DFT results

formula; symmetry; system; functional; remark; result; experiment
orthorhombic magnesium silicon nitride; -; -; LAK; -; calculated E_gap 4.99 eV; band gap = 5.6 eV (X-ray emission and absorption)
trigonal tellurium; P3221; (10-11) face, 5.3 Å thick; PBE; doubtful: it includes the strain energy of another functional's geometry; surface energy per unit area 0.26 J m⁻²; -
Sn2S2TeSe; P3m1; Sn_Te⁰ (site 2 of 2), 36-atom supercell, referenced to the pure elements; LDA; doubtful: it includes the strain energy of another functional's geometry; E_form -0.10 eV; -
HfVN2; P-6m2; (11-20) face, 7.3 Å thick; MACE-MPA-0 (machine-learned potential); -; surface energy per unit area 1.86 J m⁻²; -
alpha-elemental magnesium; -; (0001) face, 20.6 Å thick; EAM (force field); -; surface energy per unit area 0.36 J m⁻²; Mg (P63/mmc): mean surface energy = 0.79 J/m²
TaMoS2Te2; P3m1; -; PBE+D3(BJ); -; "a 3.394 Å; length of lattice vector c 12.75 Å"; -
GeSi3O8; Cmmm; neutral O vacancy (site 1 of 3), 24-atom cell, from the pure elements; LDA; doubtful: it includes the strain energy of another functional's geometry; E_form 5.96 eV; -
Si2N2O; Cmc21; (110) surface, 9.4 Å film; HSE06; -; calculated lowest direct bandgap 5.359 eV; -
GaScAl2N4; Pm; -; PBE; -; "density 3.937 g/cm³; mean NN distance 1.929 Å; a 5.126 Å; cell length b 3.246 Å; length of lattice vector c 5.695 Å; conventional-cell β 90.09 deg"; -
Ti3PtSi4; Pm; Sc_Ti (site 3 of 3), 1 out of 12; PBEsol; -; near-Fermi-level density of states (DOS, window half-width ≈ 0.4 eV) 0.593 states/eV per atom; -
BiSbTe3; -; Bi_Te⁰ (next to 1 Bi and 2 Sb) in a sheet, 20-atom supercell, referenced to the pure elements; PBE; -; E_form 0.97 eV; -
Ta2WMo2; Fmmm; (010) face, 9.1 Å thick; LDA; doubtful: it includes the strain energy of another functional's geometry; surface energy per unit area 3.26 J m⁻²; -